Simulation summary

Compound  System  Method  Remark  Result
am-InGaZnO4 with a surface OH concentration of 6.9 per nm²  N atom (in C11H24N3Zr; bonded to 2 C and Zr, and to Ga of the surface) of reacted ZrCp(NMe2)3 (turned into C11H24N3Zr (with H from the slab, on Ga and O)), areal coverage of 0.86 per square nanometer  r2SCAN+rVV10  one small patch, and a learned potential made the glass; the surface is metastable, as it has a lower form; other products may be lower  N-C bond distance 1.47 angstrom; N-Zr bond distance 2.33 angstrom; interatomic distance of the N-Ga bond (adsorbate to substrate) 2.03 angstrom; z coordinate relative to the highest non-hydrogen atom of the slab without adsorbate 1.3 angstrom
otherwise H-covered Si(110)  band of the symmetric As-H stretch of AsH2 bonded to Si (mixed with the Si-H stretch of SiH bonded to three Si; one mode per cell) at the reacting site after the step AsH3(g) → AsH2* + H* (at two bonded surface atoms (bare Si and bare Si)), 1.3 nm² cell  rev-vdW-DF2  the product may have lower forms  bond length averaged over the stretching bonds 1.535 angstrom